First-principles data

Compound; Symmetry; Case; Theory; Remark; Result
wurtzite AlN; P63mc; interstitial C, charge +3, spin 1/2, about C3v symmetry, nucleus: Al with 4 N at 1.87 to 1.92 Å, 3.94 Å from the atom with the most spin, mean of 3 alike; HSE06; "this charge is never the stable one; a lower, rearranged state exists"; "aluminum-27 nuclear quadrupole coupling eQV_zz/h 4.00 MHz; quadrupolar asymmetry parameter ηQ 0.59; spin density integrated over the atom's Voronoi cell 0.002 electrons"
alpha-Al₂O₃; -; P dopant on an Al site, charge +1, spin 1/2, about C3 symmetry, nucleus: Al with 6 O at 1.83 to 1.97 Å, 3.67 Å from the atom with the most spin, mean of 3 alike; PBEsol on HSE06 geometries; this charge is never the stable one; "aluminum-27 nuclear quadrupole coupling eQV_zz/h -2.61 MHz; spin density integrated over the atom's Voronoi cell 0.004 electrons"
tetragonal SrTiO3; I4/mcm; Al on Ti's site, charge 0, spin 1/2, about C1 symmetry, nucleus: Al with 6 O at 1.88 to 1.95 Å, part of the defect, 1.92 Å from the atom with the most spin; HSE06; "this charge is never the stable one; some of the distortion may be the host's own"; "aluminum-27 nuclear quadrupole coupling eQV_zz/h 2.51 MHz; quadrupolar asymmetry parameter ηQ 0.27; spin density integrated over the atom's Voronoi cell -0.009 electrons; s-orbital spin population in the atom's PAW sphere -0.002 electrons; site-projected net spin of p character (PAW sphere) -0.004 electrons; Nd↑ − Nd↓ in the atom's PAW sphere -0.003 electrons"
β-Si3N4; P63/m; Al on Si's site, charge 0, spin 1/2, about Cs symmetry, nucleus: Al with 4 N at 1.81 to 1.91 Å, part of the defect, 1.91 Å from the atom with the most spin; r2SCAN on HSE06 geometries; -; "aluminum-27 nuclear quadrupole coupling eQV_zz/h 7.05 MHz; spin density integrated over the atom's Voronoi cell -0.003 electrons"